DFT-r2SCAN run on YHf3N4 (No. 194), (10-12) facet finished: surface energy = 1.90 J/m2
r²SCAN+rVV10 run on CsBeCl3 (No. 160), (01-15) facet finished: surface energy = 0.17 J/m2
DFT-r2SCAN run on LiB6C (No. 38), (031) facet (remark: may be polar) finished: surface energy = 3.01 J/m2
DFT-r2SCAN run on CaGe4O9 (No. 150), (21-31) facet (remark: perhaps lowered by a distortion) finished: surface energy = 1.09 J/m2
DFT-r2SCAN run on potassium auride oxide (K3AuO) (No. 221), (211) facet finished: surface energy = 0.35 J/m2
DFT-r2SCAN run on platinum digermanide (PtGe2) (No. 58), (001) facet finished: surface energy = 1.08 J/m2
DFT-r2SCAN run on Y3Sb5O12 (No. 217), (211) facet finished: surface energy = 0.88 J/m2
DFT-r2SCAN run on PrFeGe3 (I4mm), (100) surface finished: surface energy = 0.97 J/m2
DFT-r2SCAN run on InSiO3 (No. 162), (10-10) facet finished: surface energy = 0.96 J/m2
DFT-r2SCAN run on Sr2Pt4As3 (No. 119), (110) facet finished: surface energy = 0.80 J/m2
DFT-r2SCAN run on CuAl2-type Ta2Ni (I4/mcm), (301) surface, no spin finished: surface energy = 3.06 J/m2
r²SCAN+U run on LiNbO3-type nickel titanate, (11-26) facet (remark: may be polar) finished: surface energy = 1.60 J/m2